Simulation summary

Formula; Case; Functional; Remark; Result
gaseous HSCHCH2SH; -; ωB97M-V//ωB97X-D3(BJ); not checked against measurements; adiabatic electron affinity EA_ad (anion fragments into a weakly bound complex) 2.36 eV
one Ti atom on free-standing pristine monolayer 1H-MoS2, at 6% biaxial tension; where it lands, in a periodic sheet of 81 atoms; r2SCAN+rVV10; the spin state depends on the k-mesh; "top filled electronic level, measured from the vacuum level on the side where the atom sits -4.75 eV; absolute LUMO level on the vacuum scale, atom side -4.47 eV"
Si (Fd-3m) with Bi on 3.12% of the Si sites (1.5×10²¹ cm⁻³); periodic array of neutral dopants, at the undoped r2SCAN lattice, no spin-orbit coupling; TASK on r2SCAN geometries; the same calculation in HSE06 missed its lab check; "Fermi level with the valence band maximum set to zero 1.283 eV; optical (conductivity) effective mass of electrons 0.352 m0; unscreened Drude plasma energy 2.46 eV"
Al-O bond breaking by F⁻(aq) in Al2O3 modeled as an Al(OH)F(H2O)-OAl(OH)2(H2O) cluster; 3 further explicit waters, etchant at 1 mol/L, a path on which the metal first binds the new group; PBE0-D3(BJ)/SMD//B3LYP-D4; "this method missed its lab check; includes the metal's uptake of water; the metal may hold too few waters; forms with a further bridge, which can be much lower, were left out"; "Gibbs energy change ΔG for forming the prereaction complex from the separated reactants at 25 °C -10.1 kJ mol⁻¹; ΔG‡(TS1) vs. separated reactants (Al–F formation + H transfer, 25 °C) 3.5 kJ mol⁻¹; relative Gibbs energy ΔG of the intermediate (bond uncleaved, incoming non-water group bound to the metal, 25 °C, separated reactants as zero) -43.0 kJ mol⁻¹; Gibbs free energy of TS2 (Al–O bond cleavage) relative to the separated reactants at 25 °C -14.8 kJ mol⁻¹; G_rel of the product complex (25 °C, reference: infinitely separated reactants) -30.8 kJ mol⁻¹"
indium monoarsenide (InAs); Sr-for-In substitution, in the growth that favours it most, with chemical potentials relative to the elements of -2.61 eV for Sr and -0.61 eV for In; r2SCAN+rVV10 with HSE06 band edges; "not converged with the cell's size; not checked against measurements"; defect formation energy at the valence band maximum (q = +1) 2.39 eV
In-Ga-O in the amorphous phase (In:Ga at. ratio 1:5); "O vacancy (charge +1; the missing O was bonded to 1 In and 2 Ga; nearest metals Ga at 1.5 Å, Ga at 2.0 Å, In at 2.5 Å, Ga at 3.3 Å and Ga at 3.6 Å)"; HSE06 on r2SCAN geometries; "not checked against measurements; a learned potential made the glass; this form is never the stable one in HSE06"; "rms width of the whole ESR spectrum from In, Ga and H hyperfine coupling 56.0 mT; rms width of the whole ESR spectrum from In, Ga and H hyperfine coupling with the dominant nucleus omitted 26.2 mT; spin participation ratio (as a fraction of a cell of about 180 atoms) 0.039"
OH adsorbed on amorphous InGaZnO4 with 6.9 OH per nm²; coverage 0.86 per nm², intact; ωB97M-V//r2SCAN+rVV10; "not checked against measurements; one small patch, and a learned potential made the glass; the surface is metastable, as it has a lower form"; adsorption energy E_ads (negative = exothermic) -0.95 eV
ZrO2/SiO2 (IL)/Si(001); "O atom (bonded to 2 Si at 1.64 Å with an angle of 164°; 2.4 Å into the amorphous SiO2 from the Si/SiO2 interface at the channel's upper face) in a stack"; PBEsol ΔSCF on HSE06 geometries; "atoms' shifts narrowly missed their lab check; one small model of the interface"; "ΔEB(O 1s) relative to the average inside the amorphous SiO2 on the upper channel face 0.11 eV; initial-state (IS) core-level shift ΔEIS of O 1s, with the mean binding energy inside the amorphous SiO2 on the channel's top face taken as zero 0.22 eV; final-state shift ΔE_final(O 1s) from the mean line inside the a-SiO2 on the upper channel surface -0.11 eV"